First-principles data

4H-SiC, complex of silicon-site vanadium and carbon-site fluorine, 4H polytype, charge +3, spin 1/2, on the quasi-cubic site of C and the quasi-cubic site of Si, about C1 symmetry, nucleus: V with 4 C at 1.89 to 2.18 Å and 3 Si at 2.56 to 2.62 Å, part of the defect and with the most spin; PBEsol on HSE06 geometries (remark: transition-metal guests' couplings missed their lab check; the orbital term is left out, and may be large); isotropic part of the ⁵¹V A tensor -79.1 MHz; b(⁵¹V) (A∥ = a + 2b) -75.0 MHz
zinc-blende SiGe [No. 216], vanadium in an interstitial position, an ordered alloy, charge 0, spin 1/2, about C3v symmetry, nucleus: V with 4 Si at 2.42 to 2.53 Å and 6 Ge at 2.78 to 2.85 Å, part of the defect and with the most spin; PBEsol on HSE06 geometries (remark: transition-metal guests' couplings missed their lab check; the ground state is unsure; the orbital term is left out, and may be large); isotropic part of the ⁵¹V A tensor -52.3 MHz; b(⁵¹V) (A∥ = a + 2b) 32.7 MHz